Task: estimate the r2SCAN+rVV10 result for the band of the Hf-O stretch of O bonded to C and Hf (mixed with the bend of OH bonded to Hf and Si; one mode per cell) at the reacting site after the step O-HfCl3* + MeOH → O-HfCl2(OMe)* + HCl (earlier: HfCl4 binds at O-H and loses Cl as HCl) on α-cristobalite SiO2(101) with 4.9 single silanols per nm² (1.6 nm² cell) (remark: the product may have lower forms; less sure, as it couples to atoms that were held).
Answer: share of the named motion in the band 60 %

Task: estimate the r2SCAN molecular dynamics result for one impact of a neutral 25 eV F atom on clean m-HfO2(-111) (perpendicular incidence, aimed 0.1 Å off the highest Hf atom, path 1.69 Å from O (at the top) and 0.10 Å from Hf (0.9 Å below the top), substrate at 0 K, depths from the host's highest atom, positive downward, negative above) (remark: the pseudopotentials make the closest collision's repulsion too high; the total energy wasn't well conserved; one trajectory, not a mean).
Answer: kinetic energy of the slab (at 0.6 fs) 0.00 eV, kinetic energy of the slab (at 4.5 fs) 0.00 eV, kinetic energy of the slab (at 8.4 fs) 0.01 eV, kinetic energy of the slab (at 12.3 fs) 0.04 eV, kinetic energy of the slab (at 16.2 fs) 0.23 eV and kinetic energy of the slab (at 19.2 fs) 3.02 eV